{"formula": "AlHI2 on the mixed aluminum/rhodium-terminated RhAl (110) surface", "xc": "r2SCAN+rVV10//rev-vdW-DF2", "remark": "the same calculation in rev-vdW-DF2 missed its lab check on binding energies; a bond is so stretched that an adsorbate may be little more than its pieces; some starts fell apart, so it may be short-lived", "ΔG_ads (harmonic approximation, 200 °C, 10 Pa) [eV]": -2.13, "ΔG_ads (harmonic approximation, 300 °C, 10 Pa) [eV]": -1.87, "ΔG_ads (harmonic approximation, 400 °C, 10 Pa) [eV]": -1.61}
{"formula": "Ru(C2H5)Cp(CO)2 adsorbed on Ru(0001)", "xc": "r2SCAN+rVV10//rev-vdW-DF2", "remark": "the same calculation in rev-vdW-DF2 missed its lab check on binding energies", "ΔG_ads (harmonic approximation, 200 °C, 10 Pa) [eV]": -1.81, "ΔG_ads (harmonic approximation, 300 °C, 10 Pa) [eV]": -1.50, "ΔG_ads (harmonic approximation, 400 °C, 10 Pa) [eV]": -1.18}
{"formula": "NHNH/Ni(111)", "xc": "rev-vdW-DF2", "remark": "this method missed its lab check on binding energies", "ΔG_ads (harmonic approximation, 200 °C, 10 Pa) [eV]": -0.64, "ΔG_ads (harmonic approximation, 300 °C, 10 Pa) [eV]": -0.37, "ΔG_ads (harmonic approximation, 400 °C, 10 Pa) [eV]": -0.11}
{"formula": "Al(CH3)F2/Rh(211)", "xc": "optB88-vdW//rev-vdW-DF2", "remark": "the same calculation in rev-vdW-DF2 missed its lab check on binding energies; some starts fell apart, so it may be short-lived", "ΔG_ads (harmonic approximation, 200 °C, 10 Pa) [eV]": -0.59, "ΔG_ads (harmonic approximation, 300 °C, 10 Pa) [eV]": -0.33, "ΔG_ads (harmonic approximation, 400 °C, 10 Pa) [eV]": -0.08}
{"formula": "adsorbed SiCl4 on the Si-terminated (011) facet of PtSi (axes chosen so that b < a < c)", "xc": "rev-vdW-DF2", "remark": "this method missed its lab check on binding energies", "ΔG_ads (harmonic approximation, 200 °C, 10 Pa) [eV]": 0.79, "ΔG_ads (harmonic approximation, 300 °C, 10 Pa) [eV]": 1.02, "ΔG_ads (harmonic approximation, 400 °C, 10 Pa) [eV]": 1.24}
{"formula": "atomic F adsorbed on Cu(111)", "xc": "optB88-vdW//rev-vdW-DF2", "remark": "the same calculation in rev-vdW-DF2 missed its lab check on binding energies", "ΔG_ads (harmonic approximation, 200 °C, 10 Pa) [eV]": -3.05, "ΔG_ads (harmonic approximation, 300 °C, 10 Pa) [eV]": -2.84, "ΔG_ads (harmonic approximation, 400 °C, 10 Pa) [eV]": -2.63}
{"formula": "AlF3/Ir(111)", "xc": "RPBE//rev-vdW-DF2", "remark": "the same calculation in rev-vdW-DF2 missed its lab check on binding energies", "ΔG_ads (harmonic approximation, 200 °C, 10 Pa) [eV]": 0.76, "ΔG_ads (harmonic approximation, 300 °C, 10 Pa) [eV]": 1.00, "ΔG_ads (harmonic approximation, 400 °C, 10 Pa) [eV]": 1.25}
{"formula": "AlH(CH3)Cl(ads) on Al3Ta(110) with Al termination", "xc": "r2SCAN+rVV10//rev-vdW-DF2", "remark": "the same calculation in rev-vdW-DF2 missed its lab check on binding energies", "ΔG_ads (harmonic approximation, 200 °C, 10 Pa) [eV]": -0.86, "ΔG_ads (harmonic approximation, 300 °C, 10 Pa) [eV]": -0.58, "ΔG_ads (harmonic approximation, 400 °C, 10 Pa) [eV]": -0.32}
{"formula": "CH2CCHCCH/Mo(321)", "xc": "rev-vdW-DF2", "remark": "this method missed its lab check on binding energies", "ΔG_ads (harmonic approximation, 200 °C, 10 Pa) [eV]": -4.45, "ΔG_ads (harmonic approximation, 300 °C, 10 Pa) [eV]": -4.13, "ΔG_ads (harmonic approximation, 400 °C, 10 Pa) [eV]": -3.82}
{"formula": "SiBr3Cl–MoSi2(110) adsorption system (tetragonal substrate, molybdenum/silicon surface termination)", "xc": "optB88-vdW//rev-vdW-DF2", "remark": "the same calculation in rev-vdW-DF2 missed its lab check on binding energies", "ΔG_ads (harmonic approximation, 200 °C, 10 Pa) [eV]": -1.21, "ΔG_ads (harmonic approximation, 300 °C, 10 Pa) [eV]": -0.95, "ΔG_ads (harmonic approximation, 400 °C, 10 Pa) [eV]": -0.70}
{"formula": "adsorbed Al(C2H5)2(acac) on the mixed Al/Ni-terminated NiAl(110) surface", "case": "acac: acetylacetonate", "xc": "r2SCAN+rVV10//rev-vdW-DF2", "remark": "the same calculation in rev-vdW-DF2 missed its lab check on binding energies", "ΔG_ads (harmonic approximation, 200 °C, 10 Pa) [eV]": 0.28, "ΔG_ads (harmonic approximation, 300 °C, 10 Pa) [eV]": 0.63, "ΔG_ads (harmonic approximation, 400 °C, 10 Pa) [eV]": 0.97}
{"formula": "ZrBr3 adsorbed on Si-terminated ZrSi2(021) (axes c < a < b)", "xc": "r2SCAN+rVV10//rev-vdW-DF2", "remark": "the same calculation in rev-vdW-DF2 missed its lab check on binding energies", "ΔG_ads (harmonic approximation, 200 °C, 10 Pa) [eV]": -2.14, "ΔG_ads (harmonic approximation, 300 °C, 10 Pa) [eV]": -1.85, "ΔG_ads (harmonic approximation, 400 °C, 10 Pa) [eV]": -1.57}
{"formula": "SiI2 on the mixed silicon/titanium-terminated Ti5Si3 (0001) surface", "xc": "r2SCAN+rVV10//rev-vdW-DF2", "remark": "the same calculation in rev-vdW-DF2 missed its lab check on binding energies; run without spin, with rev-vdW-DF2's change with spin added; the program warned about an electronic state; some starts fell apart, so it may be short-lived", "ΔG_ads (harmonic approximation, 200 °C, 10 Pa) [eV]": -2.86, "ΔG_ads (harmonic approximation, 300 °C, 10 Pa) [eV]": -2.59, "ΔG_ads (harmonic approximation, 400 °C, 10 Pa) [eV]": -2.32}
{"formula": "O2(ads) on the mixed Sc–Si termination of ScSi(010) (unit cell edges c < a < b)", "xc": "optB88-vdW//rev-vdW-DF2", "remark": "the same calculation in rev-vdW-DF2 missed its lab check on binding energies; the program warned about an electronic state", "ΔG_ads (harmonic approximation, 200 °C, 10 Pa) [eV]": -2.99, "ΔG_ads (harmonic approximation, 300 °C, 10 Pa) [eV]": -2.75, "ΔG_ads (harmonic approximation, 400 °C, 10 Pa) [eV]": -2.51}
{"formula": "(CH3)2NNH2 adsorbate on an ε-TaN(10-11) slab with N termination", "xc": "r2SCAN+rVV10//rev-vdW-DF2", "remark": "the same calculation in rev-vdW-DF2 missed its lab check on binding energies", "ΔG_ads (harmonic approximation, 200 °C, 10 Pa) [eV]": -0.90, "ΔG_ads (harmonic approximation, 300 °C, 10 Pa) [eV]": -0.62, "ΔG_ads (harmonic approximation, 400 °C, 10 Pa) [eV]": -0.35}
{"formula": "CH3C(CH2)NCCH2(ads) on CoSi2(111) with Si termination", "xc": "RPBE//rev-vdW-DF2", "remark": "the same calculation in rev-vdW-DF2 missed its lab check on binding energies", "ΔG_ads (harmonic approximation, 200 °C, 10 Pa) [eV]": 0.32, "ΔG_ads (harmonic approximation, 300 °C, 10 Pa) [eV]": 0.62, "ΔG_ads (harmonic approximation, 400 °C, 10 Pa) [eV]": 0.93}
{"formula": "Cl atom adsorbed on the W(110) surface", "xc": "rev-vdW-DF2", "remark": "this method missed its lab check on binding energies", "ΔG_ads (harmonic approximation, 200 °C, 10 Pa) [eV]": -3.24, "ΔG_ads (harmonic approximation, 300 °C, 10 Pa) [eV]": -3.03, "ΔG_ads (harmonic approximation, 400 °C, 10 Pa) [eV]": -2.82}
{"formula": "Al(CH3)2F adsorbed at the Al-terminated γ-TiAl(110) surface", "xc": "RPBE//rev-vdW-DF2", "remark": "the same calculation in rev-vdW-DF2 missed its lab check on binding energies", "ΔG_ads (harmonic approximation, 200 °C, 10 Pa) [eV]": 0.72, "ΔG_ads (harmonic approximation, 300 °C, 10 Pa) [eV]": 1.00, "ΔG_ads (harmonic approximation, 400 °C, 10 Pa) [eV]": 1.28}
{"formula": "adsorbed I2 on the Si-terminated (011) facet of IrSi (axes chosen so that b < a < c)", "xc": "r2SCAN+rVV10//rev-vdW-DF2", "remark": "the same calculation in rev-vdW-DF2 missed its lab check on binding energies; some starts fell apart, so it may be short-lived", "ΔG_ads (harmonic approximation, 200 °C, 10 Pa) [eV]": -0.16, "ΔG_ads (harmonic approximation, 300 °C, 10 Pa) [eV]": 0.07, "ΔG_ads (harmonic approximation, 400 °C, 10 Pa) [eV]": 0.30}
{"formula": "CH3I adsorbed at the Si-terminated (011) face of MnP-structured RhSi, with axes b < a < c", "xc": "rev-vdW-DF2", "remark": "this method missed its lab check on binding energies", "ΔG_ads (harmonic approximation, 200 °C, 10 Pa) [eV]": 0.42, "ΔG_ads (harmonic approximation, 300 °C, 10 Pa) [eV]": 0.63, "ΔG_ads (harmonic approximation, 400 °C, 10 Pa) [eV]": 0.85}
{"formula": "PF3 on the mixed aluminum/cobalt-terminated CoAl (110) surface", "xc": "optB88-vdW//rev-vdW-DF2", "remark": "the same calculation in rev-vdW-DF2 missed its lab check on binding energies", "ΔG_ads (harmonic approximation, 200 °C, 10 Pa) [eV]": -0.61, "ΔG_ads (harmonic approximation, 300 °C, 10 Pa) [eV]": -0.36, "ΔG_ads (harmonic approximation, 400 °C, 10 Pa) [eV]": -0.11}
{"formula": "SiI2 adsorbate on (021)-oriented C49 TiSi2 terminated by its Si plane (lattice constants a < c < b)", "xc": "optB88-vdW//rev-vdW-DF2", "remark": "the same calculation in rev-vdW-DF2 missed its lab check on binding energies; an adsorbate has partly split; some starts fell apart, so it may be short-lived", "ΔG_ads (harmonic approximation, 200 °C, 10 Pa) [eV]": -0.92, "ΔG_ads (harmonic approximation, 300 °C, 10 Pa) [eV]": -0.65, "ΔG_ads (harmonic approximation, 400 °C, 10 Pa) [eV]": -0.39}
{"formula": "CH3F(ads) on TaSi2(10-12) with Si termination", "xc": "rev-vdW-DF2", "remark": "this method missed its lab check on binding energies", "ΔG_ads (harmonic approximation, 200 °C, 10 Pa) [eV]": 0.74, "ΔG_ads (harmonic approximation, 300 °C, 10 Pa) [eV]": 0.93, "ΔG_ads (harmonic approximation, 400 °C, 10 Pa) [eV]": 1.11}
{"formula": "CH3NCHC(CH2)OH on Ni-terminated δ-Ni2Si(100), axes b < a < c", "xc": "RPBE//rev-vdW-DF2", "remark": "the same calculation in rev-vdW-DF2 missed its lab check on binding energies", "ΔG_ads (harmonic approximation, 200 °C, 10 Pa) [eV]": 0.62, "ΔG_ads (harmonic approximation, 300 °C, 10 Pa) [eV]": 0.91, "ΔG_ads (harmonic approximation, 400 °C, 10 Pa) [eV]": 1.19}
{"formula": "PH3 adsorbed on Ru/Si-terminated CsCl-type RuSi(110)", "xc": "RPBE//rev-vdW-DF2", "remark": "the same calculation in rev-vdW-DF2 missed its lab check on binding energies; some starts fell apart, so it may be short-lived", "ΔG_ads (harmonic approximation, 200 °C, 10 Pa) [eV]": 0.26, "ΔG_ads (harmonic approximation, 300 °C, 10 Pa) [eV]": 0.48, "ΔG_ads (harmonic approximation, 400 °C, 10 Pa) [eV]": 0.70}
{"formula": "Si2H6(ads) on Mo3Si(110) with Si termination", "xc": "rev-vdW-DF2", "remark": "this method missed its lab check on binding energies; an adsorbate has partly split", "ΔG_ads (harmonic approximation, 200 °C, 10 Pa) [eV]": -0.39, "ΔG_ads (harmonic approximation, 300 °C, 10 Pa) [eV]": -0.11, "ΔG_ads (harmonic approximation, 400 °C, 10 Pa) [eV]": 0.16}
{"formula": "CpH adsorbed on Al-terminated RuAl(100)", "xc": "RPBE//rev-vdW-DF2", "remark": "the same calculation in rev-vdW-DF2 missed its lab check on binding energies", "ΔG_ads (harmonic approximation, 200 °C, 10 Pa) [eV]": 0.74, "ΔG_ads (harmonic approximation, 300 °C, 10 Pa) [eV]": 1.02, "ΔG_ads (harmonic approximation, 400 °C, 10 Pa) [eV]": 1.30}
{"formula": "SiF3CH3 adsorbed on Si-terminated NiSi2(111)", "xc": "optB88-vdW//rev-vdW-DF2", "remark": "the same calculation in rev-vdW-DF2 missed its lab check on binding energies", "ΔG_ads (harmonic approximation, 200 °C, 10 Pa) [eV]": 0.78, "ΔG_ads (harmonic approximation, 300 °C, 10 Pa) [eV]": 1.00, "ΔG_ads (harmonic approximation, 400 °C, 10 Pa) [eV]": 1.22}
{"formula": "NbF3(ads) on NbSi2(10-12) with Si termination", "xc": "RPBE//rev-vdW-DF2", "remark": "the same calculation in rev-vdW-DF2 missed its lab check on binding energies; the surface itself rearranges; some starts fell apart, so it may be short-lived", "ΔG_ads (harmonic approximation, 200 °C, 10 Pa) [eV]": -0.90, "ΔG_ads (harmonic approximation, 300 °C, 10 Pa) [eV]": -0.60, "ΔG_ads (harmonic approximation, 400 °C, 10 Pa) [eV]": -0.31}
{"formula": "WO2F2 adsorbate on the silicon-terminated (112) face of tetragonal-phase WSi2", "xc": "optB88-vdW//rev-vdW-DF2", "remark": "the same calculation in rev-vdW-DF2 missed its lab check on binding energies", "ΔG_ads (harmonic approximation, 200 °C, 10 Pa) [eV]": -1.63, "ΔG_ads (harmonic approximation, 300 °C, 10 Pa) [eV]": -1.34, "ΔG_ads (harmonic approximation, 400 °C, 10 Pa) [eV]": -1.06}
{"formula": "CpH adsorbed on Al-terminated Al3Ti(110)", "xc": "r2SCAN+rVV10//rev-vdW-DF2", "remark": "the same calculation in rev-vdW-DF2 missed its lab check on binding energies", "ΔG_ads (harmonic approximation, 200 °C, 10 Pa) [eV]": 0.44, "ΔG_ads (harmonic approximation, 300 °C, 10 Pa) [eV]": 0.71, "ΔG_ads (harmonic approximation, 400 °C, 10 Pa) [eV]": 0.96}
{"formula": "HCl on the mixed aluminum/iridium-terminated IrAl (110) surface", "xc": "rev-vdW-DF2", "remark": "this method missed its lab check on binding energies", "ΔG_ads (harmonic approximation, 200 °C, 10 Pa) [eV]": 0.68, "ΔG_ads (harmonic approximation, 300 °C, 10 Pa) [eV]": 0.88, "ΔG_ads (harmonic approximation, 400 °C, 10 Pa) [eV]": 1.07}